DFT results

compound, symmetry, case, method, remark, result
CdHg2Zn3Te6, P31m, -, Stillinger-Weber (force field), -, bulk modulus 48 GPa
Bi2Sb2S3, R-3m, -, r2SCAN+D3(BJ), -, lattice constant a 4.105 Å; lattice constant c 39.74 Å
wurtzite-derived Zn2PN3, -, "Ge(P) center, 1-in-6 replacement", PET-OMat-S (machine-learned potential), -, substitution energy 2.15 eV
Cs2Ag4BrCl5, Amm2, -, r²SCAN, doubtful, hole mass (harmonic mean over directions) 1.805 m_e
Ag6Pd2Mg, C2/m, "(001)-oriented surface, 18.0 Å thick film", r²SCAN, doubtful, density of states within about 0.2 eV of the Fermi level 0.246 states/eV per atom
AlVTi4, Amm2, -, r²SCAN, -, mean distance from Ti to its 8 nearest neighbours 2.806 Å
Mn5Ti3, Im-3m, -, optB88-vdW, doubtful: it includes the strain energy of another functional's geometry, formation energy -0.23 eV per atom
Y8Si5As, I-4, "As(Si)^{0} center (site 1 of 2), 28-site supercell, all Δμ = 0 relative to the elemental phases", OFR2, doubtful: it includes the strain energy of another functional's geometry, formation energy -1.36 eV
Al7As5Sb2, R3m, "Ge(Al) center (site 7 of 7), 1-in-21 replacement", r²SCAN, -, theoretical gap between filled and empty levels 0.000 eV
K4OBr2, I4/mmm, "(100) surface, 10.2 Å film", HSE, -, mean distance to the nearest neighbour 2.781 Å; distance between the film's outermost nuclei 8.024 Å; shortest distance between two atoms 2.510 Å
W2CuSrO8, P-1, -, r²SCAN, -, largest spin moment on one atom 0.682 μB
NiBaGe, Pnma, "(010)-oriented surface, 4.2 Å thick film", r2SCAN+rVV10, -, surface energy 1.24 J/m²